Computed values

| Crystal | System | Functional | Remark | Electronic energy change of the reaction, ΔE [eV] | ΔG at 200 °C with each gas at 1 bar [eV] | ΔG at 300 °C with each gas at 1 bar [eV] | ΔG at 400 °C with each gas at 1 bar [eV] |
|---|---|---|---|---|---|---|---|
| the reaction Mo(PhEt)2(g) + 16 HCOOH(g) → Mo(s) + 32 CO(g) + 26 H2(g) | PhEt: ethylbenzene | optB88-vdW//rev-vdW-DF2 | this method missed its lab check, putting depositions too far uphill | 37.46 | 3.32 | -2.38 | -8.11 |